DFT results

arsenic(III) selenide, ultrathin sheet by PBE => mean nearest-neighbour distance 2.678 Å, vertical height h between the lowest and highest atoms 6.469 Å, lattice constant a 3.808 Å, mean bond length between the As site and its 6 nearest neighbours 2.732 Å
TiCo2Ta in P4/mmm, shear strain of +1.2% between the [001] and [110] directions by PBEsol => mean nearest-neighbour distance 2.578 Å, shortest Co–neighbor distance in the first coordination shell 2.578 Å, distance from cobalt to the furthest atom in its first coordination sphere 2.599 Å
YScSi2O7 in C2, +2% (001) biaxial strain, out-of-plane dimension fixed by PBE => mean nearest-neighbour distance 1.757 Å, shortest Si–neighbor distance in the first coordination shell 1.652 Å, distance from silicon to the furthest atom in its first coordination sphere 1.659 Å
In6Sn in C2/m, +1.5% (001) biaxial strain, out-of-plane dimension fixed by PBEsol => mean nearest-neighbour distance 3.244 Å, shortest Sn–neighbor distance in the first coordination shell 3.244 Å, distance from tin to the furthest atom in its first coordination sphere 3.470 Å
lanthanum titanium trioxide in Pnma, at the lattice parameters of LaLuO3 by LDA => mean nearest-neighbour distance 2.175 Å, mean bond length between the Ti site and its 6 nearest neighbours 2.099 Å
PbCd5S3Se3 in Cm, +1.5% shear strain between [100] and [010] by PBEsol => mean nearest-neighbour distance 2.570 Å, shortest Pb–neighbor distance in the first coordination shell 2.729 Å, distance from lead to the furthest atom in its first coordination sphere 2.920 Å
HfTiVN3 in P3m1, at the lattice parameters of HfTiNbN3 by PBE => mean nearest-neighbour distance 2.187 Å, mean bond length between the V site and its 6 nearest neighbours 2.175 Å
Ga3AlN4 in Cm, +3% biaxial strain in the (001) plane, other dimensions held by PBE => mean nearest-neighbour distance 1.971 Å, shortest N–neighbor distance in the first coordination shell 1.931 Å, distance from nitrogen to the furthest atom in its first coordination sphere 2.045 Å
Hf3S4Se2, ultrathin sheet, biaxially strained in plane by +1.5% by r2SCAN => mean nearest-neighbour distance 2.576 Å, vertical height h between the lowest and highest atoms 2.974 Å, shortest S–neighbor distance in the first coordination shell 2.545 Å, distance from sulfur to the furthest atom in its first coordination sphere 2.567 Å
titanium(IV) sulfide, ultrathin sheet by PBE => mean nearest-neighbour distance 2.431 Å, vertical height h between the lowest and highest atoms 2.839 Å, lattice constant a 3.418 Å, mean bond length between the Ti site and its 6 nearest neighbours 2.431 Å
RuIr3O8 in C2/m, +3% shear strain between [001] and [100] by r2SCAN => mean nearest-neighbour distance 1.961 Å, shortest Ir–neighbor distance in the first coordination shell 1.942 Å, distance from iridium to the furthest atom in its first coordination sphere 2.018 Å
HfMoSi2C4 in P3m1, -3% (0001) biaxial strain, out-of-plane dimension fixed by r2SCAN => mean nearest-neighbour distance 1.916 Å, shortest Hf–neighbor distance in the first coordination shell 2.047 Å, distance from hafnium to the furthest atom in its first coordination sphere 2.197 Å
In6SSe2Te6, ultrathin sheet, at the lattice parameters of Sb6SSe2Te6 by PBE => mean nearest-neighbour distance 2.843 Å, vertical height h between the lowest and highest atoms 6.841 Å, mean bond length between the In site and its 6 nearest neighbours 2.981 Å
NbMnN in I41md, +2% (001) biaxial strain, out-of-plane dimension fixed by PBEsol => mean nearest-neighbour distance 2.008 Å, shortest Nb–neighbor distance in the first coordination shell 2.113 Å, distance from niobium to the furthest atom in its first coordination sphere 2.123 Å
AuCuSn2 in C2/m, -3% uniaxial strain along [001], other dimensions held by PBE => mean nearest-neighbour distance 2.678 Å, shortest Au–neighbor distance in the first coordination shell 2.592 Å, distance from gold to the furthest atom in its first coordination sphere 2.853 Å
ordered Mg0.25Cd0.5Hg0.25Te in Pm, shear strain of +1.12% between the [010] and [100] directions by LDA => mean nearest-neighbour distance 2.772 Å, shortest Mg–neighbor distance in the first coordination shell 2.757 Å, distance from magnesium to the furthest atom in its first coordination sphere 2.768 Å
lanthanum monoselenide in Fm-3m, at the lattice parameters of LaS by PBEsol => mean nearest-neighbour distance 2.904 Å, mean bond length between the Se site and its 6 nearest neighbours 2.904 Å
ordered SrZr0.5Ti0.5O3 in P4/mmm, at the lattice parameters of Ca2ZrTiO6 by PBEsol => mean nearest-neighbour distance 2.115 Å, mean bond length between the Sr site and its 12 nearest neighbours 2.815 Å
ordered HgSe0.5Te0.5 in P-4m2, at the lattice parameters of Cd2SeTe by PBEsol => mean nearest-neighbour distance 2.698 Å, mean bond length between the Hg site and its 4 nearest neighbours 2.726 Å
Fe2PdNiB2 in Cm, shear strain of +4.5% between the [100] and [010] directions by PBEsol => mean nearest-neighbour distance 2.094 Å, shortest Ni–neighbor distance in the first coordination shell 2.058 Å, distance from nickel to the furthest atom in its first coordination sphere 2.141 Å
Cs2LaTa2O8 in P4/mmm, under uniaxial strain of +1.6% in the [100] direction, other dimensions fixed by PBE => mean nearest-neighbour distance 2.321 Å, shortest Cs–neighbor distance in the first coordination shell 3.276 Å, distance from cesium to the furthest atom in its first coordination sphere 3.392 Å
BaCu3Ga4 in P4/mmm, +1.5% (001) biaxial strain, out-of-plane dimension fixed by PBE => mean nearest-neighbour distance 2.696 Å, shortest Ga–neighbor distance in the first coordination shell 2.596 Å, distance from gallium to the furthest atom in its first coordination sphere 3.110 Å
cubic BAs in F-43m, +3.38% shear strain between [001] and [110] by PBEsol => mean nearest-neighbour distance 2.049 Å, shortest As–neighbor distance in the first coordination shell 2.049 Å, distance from arsenic to the furthest atom in its first coordination sphere 2.090 Å
yttrium orthoferrite in Pm-3m, at the lattice parameters of YAlO3 by PBE => mean nearest-neighbour distance 2.013 Å, mean bond length between the Fe site and its 6 nearest neighbours 1.859 Å
ordered Mg0.5Zn0.5Te in P3m1, +4.5% (11-20) biaxial strain, out-of-plane dimension fixed by PBEsol => mean nearest-neighbour distance 2.746 Å, shortest Zn–neighbor distance in the first coordination shell 2.720 Å, distance from zinc to the furthest atom in its first coordination sphere 2.782 Å
ordered HgS0.5Se0.5 in P-4m2, at the lattice parameters of Cd2SSe by r2SCAN => mean nearest-neighbour distance 2.582 Å, mean bond length between the Hg site and its 4 nearest neighbours 2.603 Å
ordered Ta0.25Nb0.75As0.5P0.5 in Cm, +2.25% (010) biaxial strain, out-of-plane dimension fixed by PBEsol => mean nearest-neighbour distance 2.580 Å, shortest Nb–neighbor distance in the first coordination shell 2.560 Å, distance from niobium to the furthest atom in its first coordination sphere 2.630 Å
BiScSe2Te, ultrathin sheet by PBEsol => mean nearest-neighbour distance 2.754 Å, vertical height h between the lowest and highest atoms 6.953 Å, lattice constant a 4.053 Å, b-axis lattice constant 7.114 Å, mean bond length between the Sc site and its 6 nearest neighbours 2.840 Å
Li2NbBiO6 in R-3, +4.5% biaxial strain in the (0001) plane, other dimensions held by PBE => mean nearest-neighbour distance 2.054 Å, shortest O–neighbor distance in the first coordination shell 2.019 Å, distance from oxygen to the furthest atom in its first coordination sphere 2.193 Å
Ti2Sn in P63/mmc, +1% biaxial strain in the (0001) plane, other dimensions held by PBEsol => mean nearest-neighbour distance 2.751 Å, shortest Ti–neighbor distance in the first coordination shell 2.736 Å, distance from titanium to the furthest atom in its first coordination sphere 3.069 Å
lithium hydroxide in P4/nmm, +2% (001) biaxial strain, out-of-plane dimension fixed by PBE+D3(BJ) => mean nearest-neighbour distance 1.302 Å, shortest H–neighbor distance in the first coordination shell 0.970 Å, distance from hydrogen to the furthest atom in its first coordination sphere 0.970 Å
In2GaAlO6 in P-6m2, +3% uniaxial strain along [0001], other dimensions held by PBE => mean nearest-neighbour distance 2.012 Å, shortest In–neighbor distance in the first coordination shell 2.223 Å, distance from indium to the furthest atom in its first coordination sphere 2.224 Å